Computed values

Task: estimate the HSE06 hybrid DFT result for Cd3Zn3SeTe5 [P3m1, trigonal] (uniaxial strain ∥ [0001]: +2%).
Answer: V/N 31.4 Å³ per atom

Task: estimate the BEEF-vdW result for BaNiPF [P4/nmm, tetragonal].
Answer: V/N 19.3 Å³ per atom

Task: estimate the r2SCAN meta-GGA result for SnC3Si6 [Cm].
Answer: E_form 0.32 eV/atom

Q: What does DFT (PBEsol) give for Sc2GaN3 [I4/mmm] (+2% biaxial strain in the (001) plane)?
A: The V/N is 10.9 Å³ per atom.

Q: What does DD-RSH-CAM+SOC give for Mg6HfO8 [Fm-3m, cubic]?
A: The computed lowest direct bandgap is 8.205 eV.

Task: estimate the DFT (PBEsol) result for Sr2ScAgF8 [I4/mmm, tetragonal].
Answer: static relative permittivity 10.6

Task: estimate the TPSSh result for SrHfO3 [Cmcm, orthorhombic] ((001) biaxial strain, ε = -1%).
Answer: computed band-gap energy 4.90 eV
In the lab, unstrained SrHfO3 (cubic perovskite, Pm-3m) shows a band gap of 6.1 eV.

Q: What does PET-MAD-S 1.6 (machine-learned potential) give for AlIn3NP3 [Cm] (+2.4% shear strain between [100] and [010]) (remark: without LO-TO splitting)?
A: The highest phonon wavenumber at q = 0 (without LO–TO splitting) is 644 cm^-1.